Computed values

Within r²SCAN+U, MnTcO3 (space group #161) is found to have a density of 6.03 g/cm³ and an energy above competing phases of 15 meV/atom.